Simulation summary

Q: What does RPBE give for orthorhombic NiSi (Pnma) (MnP-type, b < a < c, uniaxial strain perpendicular to (001), transverse lattice vectors fixed) (remark: not well converged with the k-mesh, so an early peak may not be real; past the first instability in r2SCAN)?
A: The true tensile stress at 12% strain is 17.5 GPa, the true tensile stress at 15% strain is 19.3 GPa, the true tensile stress at 18% strain is 19.8 GPa, the true tensile stress at 19.5% strain is 19.8 GPa, the true tensile stress at 21% strain is 20.0 GPa and the true tensile stress at 21.8% strain is 20.0 GPa.

Q: What does r2SCAN with a full core hole give for an O atom (neighbours Ga at 1.88 Å (which has 4 O), Zn at 2.06 Å (4 O), Zn at 2.09 Å (4 O), In at 2.17 Å (5 O); 2.38 Å from the defect) at an O vacancy (charge +2; the missing O was bonded to 1 Ga and 3 Zn; nearest metals Zn at 2.2 Å, Ga at 2.3 Å, Zn at 2.5 Å, Zn at 2.6 Å and Ga at 3.1 Å) in a-InGaZnO (In:Ga:Zn = 1:3:6) (broadening of 1 eV, energy axis shifted so the ZnO peak matches experiment) (remark: such values missed their lab check; a learned potential made the glass; includes a lasting rearrangement of the glass)?
A: The O K-edge absorption threshold (taken at a cross-section of 0.25 Mb) is 532.32 eV, the spectral centroid E_c of the oxygen K-edge absorption in the range 528 to 548 eV is 538.57 eV, the O K-edge XANES peak energy (peak 1 of 4) is 533.8 eV, the O K-edge absorption peak energy (2nd of 4 peaks) is 537.5 eV, the oxygen K-edge NEXAFS peak position (3rd peak out of 4) is 541.4 eV and the photon energy of the 4th of 4 absorption maxima at the oxygen K edge is 546.0 eV.